Simulation summary

With r2SCAN+rVV10, we obtain for Fe_{Ru} in Ru-Co-Ni-Al compound Ru2CoNi2Al5 [P4/mmm] (1 in 8) a DOS near E_F (about ±0.4 eV) of 0.397 states/eV per atom, a spin polarization P close to the Fermi level of -1.89 %, a net spin magnetization integrated over the cell of 5.074 Bohr magnetons and a maximum local spin moment of 2.686 Bohr magnetons.

With DFT (r2SCAN), we obtain for the Sc-Pd-Cu compound Sc3Pd2Cu [P4/mmm] a unit-cell parameter a of 3.288 angstrom, a c lattice constant of 9.755 angstrom, a crystallographic density D_x of 6.476 g cm⁻³, an average nearest-neighbor distance ⟨d_NN⟩ of 2.827 angstrom and a shortest interatomic distance of 2.815 angstrom.

Calculations on a neutral Nb vacancy in Ta2NbSb [P42/mmc] (32-atom cell, from the pure elements) with vdW-DF3-opt2 (remark: doubtful: it includes the strain energy of another functional's geometry) yield a ΔE_f of 2.67 eV.

With MACE-MPA-0 (machine-learned potential), we obtain for RhCu2In [I-4m2] an average volume per atom of 14.8 Å^3/atom.

Calculations on the (100) surface plane of Nb-W-Mo compound Nb3WMo2 [Cmmm] (4.5 Å film) with hybrid DFT (HSE06) (remark: doubtful: it includes the strain energy of another functional's geometry) yield a specific surface energy of 2.88 J/m2.

Calculations on the (100) surface of Mn2Fe5Co [I4mm] (7.9 Å film) with PET-OMat-S (machine-learned potential) yield a specific surface energy of 2.47 J/m2.

Calculations on Si_{In} in CaInB2O6 [R-3] (1 in 4) with DFT-PBEsol yield a DOS near E_F (about ±0.4 eV) of 0.472 states/eV per atom.

Calculations on ordered In0.5Ga0.5Te [P3m1] with HSE06+D3 yield a unit-cell parameter a of 4.190 angstrom, a c lattice constant of 35.48 angstrom, a crystallographic density D_x of 5.416 g cm⁻³, an average nearest-neighbor distance ⟨d_NN⟩ of 2.688 angstrom and a mean spacing of neighbouring layers of 8.870 angstrom.

With hybrid DFT (HSE06), we obtain for Rh substituting for Al in Ta3Al2C [P4132] (1 in 8) (remark: doubtful: it includes the strain energy of another functional's geometry) a ΔE_sub of -1.45 eV.

Calculations on the (101) surface plane of La-In compound La5In3 [I4/mcm] (13.8 Å film) with HISS (remark: doubtful: it includes the strain energy of another functional's geometry) yield a specific surface energy of 0.86 J/m2.

Calculations on the (100) surface plane of ordered Cd0.5Hg0.5S0.5Se0.5 [Pmn21] (6.3 Å film) with hybrid DFT (HSE06) yield an average nearest-neighbor distance ⟨d_NN⟩ of 2.515 angstrom, a geometric slab thickness excluding atomic radii of 4.634 angstrom and a shortest interatomic distance of 2.451 angstrom.

With DFT (r2SCAN), we obtain for KIn2ClBr2 [I4/mmm] a unit-cell parameter a of 4.618 angstrom and a c lattice constant of 19.68 angstrom.

With WC, we obtain for the (001) surface plane of Sr-Ag compound Sr8Ag [I4/mmm] (6.6 Å film) a work function of 1.32 eV.

With hybrid DFT (HSE06), we obtain for In2AlGa3P4As2 [C2] a polycrystalline shear wave velocity of 3.140 km/s and an elastic Debye temperature θ_D of 365.8 K.

Experimentally, undoped ScCuO2 (phase not stated) has an optical gap of 3.3 eV. With DFT-PBEsol, we obtain for W_{Sc} in hexagonal delafossite ScCuO2 (1 in 8) (remark: doubtful) a theoretical maximum bandgap in the neighbourhood of the Fermi energy of 1.164 eV.

With DFT (r2SCAN), we obtain for the Ti-Fe-Rh compound Ti4FeRh [P4/mmm] an average volume per atom of 14.7 Å^3/atom.

With DFT-PBEsol, we obtain for the (010) surface plane of platinum palladium silicide PtPdSi2 [P21/m] (5.3 Å film) a DOS near E_F (about ±0.2 eV) of 0.408 states/eV per atom.

With DFT-PBEsol, we obtain for the (010) surface plane of silver palladium oxide Ag2PdO2 [Immm] (6.7 Å film) a work function of 5.06 eV.

With rev-vdW-DF2, we obtain for Cd substituting for Al (next to 6 Al, 3 Co, 2 Rh and 3 Ru) in RuRhCoAl3 [P3m1] (1 in 18) a DOS near E_F (about ±0.4 eV) of 0.364 states/eV per atom.

Calculations on ordered Rb2In0.5Ga2.5 [Imm2] with hybrid DFT (HSE06) yield a theoretical band gap E_g of 0.54 eV.

With HSE06+D3, we obtain for GaSF [P3m1] an average electron effective mass of 0.27 m_0.

Calculations on the manganese tantalum fluoride MnTa2F12 [P-1] with rVV10 yield a K_0 of 19 GPa.

Calculations on a (001)-oriented film of Pt-Ni compound Pt5Ni4 (about 8 Å thick ({210} on the underlying cubic axes), with Ir for the outermost Ni) with PBEsol+DMFT yield a largest persistent d-electron local moment in the paramagnet of 0.352 Bohr magnetons, a highest instantaneous on-site magnetic moment of the d electrons of 1.053 Bohr magnetons and a mass enhancement m*/m of 1.305.

With PET-OMat-S+D3(BJ) (machine-learned potential), we obtain for ordered Ga0.8Al0.2As0.2Sb0.8 [Cm] an elastic Debye temperature θ_D of 265.7 K.